{"compound": "silicon", "system": "Au at a substitutional site, charge 0, spin 1/2, about C1 symmetry, nucleus: Si with 4 Si at 2.35 to 2.36 Å, 3.81 Å from the atom with the most spin", "method": "DD-PBE0 on HSE06 geometries", "remark": "not the lowest state that a search found; the ground state is unsure", "net spin on the atom (in its Voronoi cell) [electrons]": 0.033}